Calculated properties

1. α-quartz SiO2(0001), fully dehydroxylated, Si–O–Si bridged, etch step (*O)2SiF2 + HF(g) + H2O(g) → (*O)SiF3 + *OH + H2O(g) (HF breaking the Si-O back bond, with H2O as the proton's relay; once the site has reacted with 2 HF), supercell cross-section 1.44 nm²: HSE06-D3(BJ)//r²SCAN+rVV10 with a ωB97M-V cluster correction (remark: not checked against measurements; a better way to the gas may need less) desorption energy of the gaseous product 0.57 eV